Computed values

hydroxylated (0001) surface of hexagonal La2O3 with 10.0 OH groups per nm², surface O atom (bonded to O and 3 La; 2.6 Å below the adsorbate-free surface's top heavy atom) beside reacted Cl2 (split into 2 × Cl (on La)), surface coverage 0.83 nm⁻²
functional: r2SCAN+rVV10
remark: one of several forms of this termination; the surface is metastable, as it has a lower form; other products may be lower
bond length O-O: 1.47 Å
shortest bond length O-La: 2.49 Å
longest bond length O-La: 2.52 Å

gaseous MnCp(CO)2(PH3), name: dicarbonyl(cyclopentadienyl)(phosphine)manganese
functional: binary-encounter-Bethe (BEB) theory on G0W0 levels//ωB97X-D3(BJ)
remark: not checked against measurements
peak total electron-impact ionization cross section: 27.3 Å²
electron energy at the peak of the ionization cross section: 80 eV

the gas-phase dissociative ionization e⁻ + P(NH2)(OtBu)2 → P(NH2)(OtBu) + OtBu⁺ (rearranged) + 2 e⁻
functional: B2GP-PLYP-D3(BJ)//ωB97X-D3(BJ)
remark: not checked against measurements
thermochemical threshold energy at 0 K: 9.68 eV

rutile GeO2:Ti (P42/mnm) with Ti_Ge on 6.25% of Ge sites, 2.2×10²¹ cm⁻³, neutral dopants in a periodic supercell, undoped r2SCAN lattice parameters, without SOC
functional: HSE06 on r2SCAN geometries
remark: not checked against measurements
number of free carriers per dopant in the host's bands: 0.00
calculated band gap of the undoped host: 3.719 eV
calculated gap between the doped cell's filled and empty bands (at the sampled k-points): 3.977 eV

aqueous HF/HCl etching of the Si-O bond of Si(OH)F2-OH, 3 extra explicit H2O, [preassociated etchant] = 1 M, associative mechanism
functional: PBE0-D3(BJ)/SMD//B3LYP-D4
remark: this method missed its lab check
Gibbs energy of the reactant complex relative to the separated reactants (25 °C): 11.2 kJ/mol
Gibbs energy of the first transition state relative to the separated reactants (Si-F forms and H transfer, 25 °C): 42.8 kJ/mol
Gibbs energy of the first intermediate relative to the separated reactants (adduct, 25 °C): 17.6 kJ/mol
Gibbs energy of the second transition state relative to the separated reactants (H transfer, 25 °C): 29.6 kJ/mol
Gibbs energy of the second intermediate relative to the separated reactants (adduct, 25 °C): 9.8 kJ/mol
Gibbs energy of the third transition state relative to the separated reactants (Si-O breaks, 25 °C): 25.4 kJ/mol

Al diffusion along the coincidence interface of Cu(111) with bcc Ta(110), matched at 14:10 surface cells, rotated by 10.2°, Ta strained by 3.1% and -2.7%
functional: DFT (r2SCAN)
remark: this method missed its lab check; an idealized interface; may depend on the cell's width
activation energy including any defect formation (along [-101]): 1.65 eV
activation energy including any defect formation (along [1-21]): 1.65 eV
activation energy in the easiest direction minus the bulk's: -0.23 eV
activation energy in the easiest direction minus the bulk's, plus the segregation energy: -0.34 eV

ZrO2(-111) (monoclinic, hydroxylated, bridging OH at 4.5 nm⁻²), surface Zr atom (bonded to 6 O; 1.3 Å below the adsorbate-free surface's top heavy atom) beside intact adsorbed AlMe2Cl, surface coverage 0.75 nm⁻²
functional: r2SCAN+rVV10
remark: partly dissociated, with a bond stretched by over 18%; a bond of the surface opens
shortest bond length Zr-O: 2.00 Å
longest bond length Zr-O: 2.33 Å

tetragonal ordered In0.5Al0.5P [P-4m2, No. 115], Ce on the Al site (Ce_Al)
functional: hybrid DFT (HSE06)
distance from the Ce atom to its nearest neighbour, P (charge 0): 2.75 Å
displacement of the Ce atom from the lattice site (charge 0): 0.03 Å